First-principles data

HSE06-D3//r2SCAN+rVV10 run on CoCp2 adsorbed on Si0.5Ge0.5(100)-(2×1), with one H on each dimer atom, non-dissociative adsorption, θ = 0.82 nm⁻² (remark: not checked against measurements; the gap nearly closes, so it's sensitive to the cell and method; one random arrangement of the alloy) finished: E_ads (negative for stable adsorption) = -0.61 eV
vdW-DF2 run on hydrogen adatom on a clean ruthenium (10-10) surface, surface coverage 1.09 /nm² (remark: the same calculation in r2SCAN+rVV10 missed its lab check) finished: E_ads (negative for stable adsorption) = -2.76 eV, adsorption energy with respect to 1/2 H2(g) = -0.31 eV
RPBE-D3//r2SCAN+rVV10 run on HfF4 adsorbed on hydroxylated anatase TiO2(001), with 4.7 terminal OH per nm², coverage 0.78 per nm², intact (remark: not checked against measurements; the real surface's reconstruction is left out) finished: E_ads (negative for stable adsorption) = -0.75 eV
RPA+rSE@PBEsol//r2SCAN+rVV10 run on BCl3 adsorbed on bare monoclinic HfO2(-111), coverage 0.76 per nm², intact (remark: not checked against measurements) finished: E_ads (negative for stable adsorption) = -2.82 eV
rev-vdW-DF2//r2SCAN+rVV10 run on InMe3 adsorbed on fluorinated bixbyite In2O3(111), with 10.1 F per nm², non-dissociative adsorption, θ = 0.56 nm⁻² (remark: not checked against measurements; partly dissociated, with a bond stretched by over 18%; the gap nearly closes, so it's sensitive to the cell and method; one of several forms of this termination; at best metastable, as a reacted form is lower in r2SCAN+rVV10) finished: E_ads (negative for stable adsorption) = -1.37 eV
RPBE//rev-vdW-DF2 run on CpH(ads) on Mo(111) (remark: the same calculation in rev-vdW-DF2 missed its lab check) finished: adsorption energy (negative values indicate binding) = -1.00 eV, formation energy ΔEf with respect to gaseous CH4 and H2 = 5.50 eV
rev-vdW-DF2//r2SCAN+rVV10 run on SiF4 on a β-Si3N4(0001) substrate with NH2 and NH areal densities of 6.0 and 6.0 nm⁻², respectively, non-dissociative adsorption, θ = 0.67 nm⁻² (remark: not checked against measurements) finished: E_ads (negative for stable adsorption) = -0.62 eV
rev-vdW-DF2 run on BCl3 adsorbate on W(110) (remark: this method missed its lab check) finished: adsorption energy (negative values indicate binding) = -2.10 eV, formation energy relative to HCl(g), BH3(g) and H2(g) = -4.51 eV
r2SCAN+rVV10//rev-vdW-DF2 run on adsorbed NHNH on Hf/N-terminated HfN(100) (remark: the same calculation in rev-vdW-DF2 missed its lab check; the program warned about an electronic state) finished: adsorption energy (negative values indicate binding) = -3.50 eV, formation energy ΔEf with respect to gaseous NH3 and H2 = 0.08 eV
rev-vdW-DF2 run on chd adsorbed on Si-terminated hexagonal MoSi2(10-11), chd: 1,3-cyclohexadiene (remark: this method missed its lab check) finished: adsorption energy (negative values indicate binding) = -1.47 eV, formation energy ΔEf with respect to gaseous CH4 and H2 = 5.08 eV
HSE06-D3//r2SCAN+rVV10 run on Hf(NMe2)4 adsorbed on diamond(100)-(2×1), with one H on each dimer atom, non-dissociative adsorption, θ = 0.99 nm⁻² (remark: not checked against measurements) finished: E_ads (negative for stable adsorption) = -0.78 eV
rev-vdW-DF2 run on BuSH adsorbed on TiN(111), with a full layer of O in the places of the next N, and H on one O in three, coverage 1.08 per nm², intact (remark: not checked against measurements; an idealized termination) finished: E_ads (negative for stable adsorption) = -0.79 eV
r2SCAN+rVV10//rev-vdW-DF2 run on SiH3OC(CH3)(CHC(CH3)(O)) adsorbed on Rh(211) (remark: the same calculation in rev-vdW-DF2 missed its lab check; a lower, chelated state may have been missed; the slab's lower magnetic state isn't used) finished: adsorption energy (negative values indicate binding) = -2.83 eV, formation energy ΔEf with respect to gaseous CH4, H2O, SiH4 and H2 = 3.00 eV
r2SCAN+rVV10//rev-vdW-DF2 run on BH3 adsorbed on Cu(111) (remark: the same calculation in rev-vdW-DF2 missed its lab check) finished: adsorption energy (negative values indicate binding) = -1.79 eV
optB88-vdW//rev-vdW-DF2 run on SiH2F2 adsorbed on Si-terminated C54-TiSi2(111) (remark: the same calculation in rev-vdW-DF2 missed its lab check; some starts fell apart, so it may be short-lived) finished: adsorption energy (negative values indicate binding) = -0.33 eV, formation energy relative to HF(g), SiH4(g) and H2(g) = -2.92 eV
vdW-DF2 run on H2O adsorbed on Co(0001), with a full layer of H in fcc hollows, coverage 1.19 per nm², intact (remark: not checked against measurements) finished: E_ads (negative for stable adsorption) = -0.13 eV
RPBE-D3//r2SCAN+rVV10 run on H2O/hexagonal La2O3(0001) (clean), non-dissociative adsorption, θ = 0.83 nm⁻² finished: E_ads (negative for stable adsorption) = -0.50 eV
RPA+rSE@PBEsol//r2SCAN+rVV10 run on AlMe3 adsorbed on bare 4H-SiC(11-20), non-dissociative adsorption, θ = 0.93 nm⁻² (remark: not checked against measurements; counts from the monomer, though the vapour can be largely dimers) finished: E_ads (negative for stable adsorption) = -3.03 eV
r2SCAN+rVV10//rev-vdW-DF2 run on adsorbed AlF3 on Al/Co-terminated CoAl(110) (remark: the same calculation in rev-vdW-DF2 missed its lab check; the slab's lower magnetic state isn't used) finished: adsorption energy (negative values indicate binding) = -2.05 eV, formation energy, ΔE_form, using solid Al, HF gas and H2 gas as references = -5.84 eV
rev-vdW-DF2 run on adsorbed HCHO on Co/Si-terminated CoSi(100) (remark: this method missed its lab check) finished: adsorption energy (negative values indicate binding) = -1.47 eV, formation energy relative to CH4(g), H2O(g) and H2(g) = 0.87 eV
RPBE-D3//r2SCAN+rVV10 run on octafluorocyclobutane adsorbed on a free monolayer of MoS2, with one top S in 16 missing, non-dissociative adsorption, θ = 0.72 nm⁻² (remark: not checked against measurements) finished: E_ads (negative for stable adsorption) = -0.27 eV
HSE06-D3//r2SCAN+rVV10 run on SiCl4 on a GaN(0001) slab with 75% as many Cl as top Ga atoms, non-dissociative adsorption, θ = 0.95 nm⁻² (remark: not checked against measurements; the slab has an unscreened polarization field; a bond of the surface opens) finished: E_ads (negative for stable adsorption) = -0.46 eV
rev-vdW-DF2 run on SiH3F adsorbate on Ir(211) (remark: this method missed its lab check; some starts fell apart, so it may be short-lived) finished: adsorption energy (negative values indicate binding) = -0.33 eV, formation energy relative to HF(g), SiH4(g) and H2(g) = -1.43 eV
r2SCAN+rVV10//rev-vdW-DF2 run on Al(CH3)3 adsorbed on Al-terminated RuAl(100) (remark: the same calculation in rev-vdW-DF2 missed its lab check) finished: adsorption energy (negative values indicate binding) = -1.71 eV, formation energy, ΔE_form, using solid Al, CH4 gas and H2 gas as references = 0.47 eV
rev-vdW-DF2 run on SiCl3I on the silicon-terminated IrSi(011) surface, Miller index referred to axes b < a < c (remark: this method missed its lab check) finished: adsorption energy (negative values indicate binding) = -0.63 eV, formation energy ΔEf with respect to gaseous HCl, SiH4, HI and H2 = -3.63 eV
HSE06-D3//r2SCAN+rVV10 run on TiCp(NMe2)3 adsorbed on hydroxylated α-Al2O3(0001), with 15.3 bridging OH per nm², non-dissociative adsorption, θ = 0.73 nm⁻² (remark: not checked against measurements) finished: E_ads (negative for stable adsorption) = -1.13 eV
r2SCAN+rVV10 run on atomic N adsorbed on amorphous SiO2 with 2.1 OSiMe3 and 2.1 OH per nm², coverage 0.69 per nm² (remark: not checked against measurements; distant slab atoms move, so it may depend on the cell's size; one small patch, and a learned potential made the glass; the surface is metastable, as it has a lower form; at best metastable, as a reacted form is lower in r2SCAN+rVV10; a bond of the surface opens) finished: E_ads (negative for stable adsorption) = -1.16 eV, adsorption energy with respect to 1/2 N2(g) = 3.64 eV
r2SCAN+rVV10 run on PH3 adsorbed on clean cubic TaN(100) (distorted), non-dissociative adsorption, θ = 0.65 nm⁻² (remark: this method missed its lab check; the thin slab distorts; the surface is metastable, as it has a lower form) finished: E_ads (negative for stable adsorption) = -1.00 eV
r2SCAN+rVV10 run on BCl3/β-Mo2N(001) (clean surface), non-dissociative adsorption, θ = 0.69 nm⁻² (remark: this method missed its lab check; the surface is metastable, as it has a lower form; at best metastable, as a reacted form is lower in r2SCAN+rVV10) finished: E_ads (negative for stable adsorption) = -2.59 eV
RPBE//rev-vdW-DF2 run on SiClF3 on CsCl-type RuSi(110) terminated by both Ru and Si (remark: the same calculation in rev-vdW-DF2 missed its lab check) finished: adsorption energy (negative values indicate binding) = 0.17 eV, formation energy ΔEf with respect to gaseous HF, SiH4, HCl and H2 = -3.99 eV
RPBE//rev-vdW-DF2 run on SiH3I on MnP-type RhSi(011), Si-terminated, in the b < a < c axis setting (remark: the same calculation in rev-vdW-DF2 missed its lab check; a pose with a barely broken bond is lower; some starts fell apart, so it may be short-lived) finished: adsorption energy (negative values indicate binding) = -0.06 eV, formation energy relative to SiH4(g), HI(g) and H2(g) = -0.67 eV
rev-vdW-DF2//r2SCAN+rVV10 run on hexafluoroacetylacetone (enol) adsorbed on bare α-MoO3(010), non-dissociative adsorption, θ = 0.77 nm⁻² (remark: not checked against measurements) finished: E_ads (negative for stable adsorption) = -0.31 eV